First-principles data

NbNiCuAl (F-43m, cubic), V_Nb[0], 32-site supercell, all Δμ = 0 relative to the elemental phases by SevenNet-0 (machine-learned potential) -> formation energy E_f 0.13 eV
Hf2ZrTi5N8 (R3m, rhombohedral), C_N (site 2 of 8), x_C = 12.5% by SOGGA -> near-Fermi-level density of states (DOS, window half-width ≈ 0.4 eV) 0.366 states/eV per atom